crystal  symmetry  case  method  remark  result
Ti₂Y₂GeSi  P4mm, No. 99  Sn(Ge) defect, on 1 of 4 sublattice sites  DFT-PBE  -  density of states within about 0.4 eV of the Fermi level 1.044 states/eV per atom
MoWN₂  P6₃/mmc, No. 194  V(W)⁰ defect, periodic cell with 32 atoms  PW91  -  density of states within about 0.4 eV of the Fermi level 0.345 states/eV per atom
NaSb₂  Fd-3m, No. 227  V(Sb)⁰ defect, periodic cell with 48 atoms  DFT (r2SCAN)  doubtful  density of states within about 0.4 eV of the Fermi level 0.206 states/eV per atom
VTi₃Si₂Ge₂  Pmmm, No. 47  at a (001) biaxial strain of -1.6%, indices referred to the ordered structure's axes  DFT (LDA)  -  density of states within about 0.4 eV of the Fermi level 0.705 states/eV per atom
ZnNiCaP₂  I-4m2, No. 119  Hᵢ⁰ defect, periodic cell with 25 atoms  DFT-PBEsol  -  density of states within about 0.4 eV of the Fermi level 0.347 states/eV per atom
AcBa₃  P6₃/mmc, No. 194  Sr(Ba) defect, on 1 of 18 sublattice sites  DFT (r2SCAN)  -  density of states within about 0.4 eV of the Fermi level 1.734 states/eV per atom
Al₂NiO₄  Fd-3m, No. 227  -  DFT-PBE  doubtful  density of states within about 0.4 eV of the Fermi level 0.414 states/eV per atom; spin polarisation near the Fermi level -99.96 %
Fe₆LiGe₄  R-3m, No. 166  -  DFT-PBEsol  -  density of states within about 0.4 eV of the Fermi level 0.765 states/eV per atom; spin polarisation near the Fermi level -51.58 %; largest spin moment on one atom 1.597 μB